We ran harmonic transition-state theory on RPBE//rev-vdW-DF2 on the reaction RuCp2* → Ru(Cp)* + (Cp)* on Ru(10-15) precovered with 8.9 NH per nm² (supercell area of 1.69 nm²) (remark: may be too fast, as any rise to the separated fragments isn't counted) and found that its decadic logarithm of the reactive sticking coefficient at 300 °C in the absence of blocking by the layer is -39.6.
We ran harmonic transition-state theory on rev-vdW-DF2 on H transfer from adsorbed H₂O to the surface, leaving adsorbed OH, on Ir(211) already bearing 1.6 MeCp ligands per square nanometer (supercell area of 1.82 nm²) (remark: this method missed its lab check on clean surfaces' barriers; any barrier to entering the layer is left out) and found that its decadic logarithm of the reactive sticking coefficient at 300 °C in the absence of blocking by the layer is -1.2.
When MoO₂Cl₂* → MoOCl₂* + O* on Mo(321) already carrying 7.2 × 10¹⁴ CH₃/cm² (supercell area of 1.11 nm²) is calculated with harmonic transition-state theory on rev-vdW-DF2 (remark: this method missed its lab check on clean surfaces' barriers; the saddle has no imaginary mode on a rigid slab; the layer rearranges into a higher form than its reference, and a lower one may exist; the search may have missed a lower arrangement of the layer; may be too fast, as any rise to the separated fragments isn't counted), the decadic logarithm of the reactive sticking coefficient at 300 °C in the absence of blocking by the layer is 0.0.
We ran harmonic transition-state theory on r2SCAN+rVV10//rev-vdW-DF2 on the surface reaction O₂(ad) → 2 O(ad) on Rh(211) with coadsorbed CH₂CHCH₂ (2.8 nm⁻²) (supercell area of 1.07 nm²) (remark: the same calculation in rev-vdW-DF2 missed its lab check on clean surfaces' barriers; any barrier to entering the layer is left out; the slab's lower magnetic state isn't used) and found that its decadic logarithm of the reactive sticking coefficient at 300 °C in the absence of blocking by the layer is 0.0.